DFT results

Within rev-vdW-DF2, the reaction Ru(CH2CHCHCH2)(PhEt)* → Ru(cyclo[C(CH2CH2)CHCHCHCHCH])(CH2CHCHCH2)* + H* on Ru(10-15) precovered with 1.2 PhEt per nm² (1.69 nm² cell, PhEt: ethylbenzene) (remark: the barrier may be too high, as the path starts above the reactants' lowest state) is found to have a C-H bond length in the transition state (breaking bond) of 1.55 Å, a magnitude of the imaginary vibrational wavenumber at the saddle point, slab kept rigid of 1048 1/cm, a net Bader charge of the adsorbate at the transition state of -1.00 e and a ZPE(TS) − ZPE(reactant state) of -0.12 eV.